Simulation summary

Within HSE06 hybrid DFT, Sc3In2N5 (R-3m) (-1.5% biaxial strain in the (0001) plane) is found to have a theoretical smallest direct gap of 2.984 eV. Within DFT (PBE), triclinic In2GaAl3P2N4 (P1, #1) (+3.6% biaxial strain in the (001) plane, other dimensions held) is found to have a theoretical smallest direct gap of 0.936 eV. Within rev-vdW-DF2, orthorhombic Sc3AlB2N6 (Amm2, #38) is found to have a theoretical smallest direct gap of 0.643 eV. Within GW (G0W0 from PBE), cubic SrF2 (+1% biaxial strain in the (110) plane, other dimensions held) is found to have a theoretical smallest direct gap of 10.22 eV. trigonal MgCdZnO3 (P3m1, #156) (+1.5% uniaxial strain along [1-100], other dimensions held) was studied in PBE0, where its theoretical smallest direct gap equals 3.150 eV. AlB2P2As (I-4m2) was studied in HSE06@PBE, where its theoretical smallest direct gap equals 1.418 eV. cubic Na2KAlF6 (Fm-3m, #225) was studied in r2SCAN meta-GGA, where its theoretical smallest direct gap equals 6.206 eV. Within PBE0@PBE, rhombohedral LaYAlGaO6 (R3, #146) (+3% biaxial strain in the (0001) plane) is found to have a theoretical smallest direct gap of 6.110 eV. Within PBE0, monoclinic Li2Nb4O11 (C2/m, #12) is found to have a theoretical smallest direct gap of 4.976 eV. Within DFT (PBEsol), monoclinic SnSi4 (C2/m, #12) is found to have a theoretical smallest direct gap of 0.428 eV. monoclinic HgZnS2 (Cm, #8) (-0.75% biaxial strain in the (010) plane) was studied in DFT (PBEsol), where its theoretical smallest direct gap equals 0.518 eV. orthorhombic Ga4Al2P5As (Pmm2, #25) was studied in r²SCAN0+D4, where its theoretical smallest direct gap equals 3.083 eV.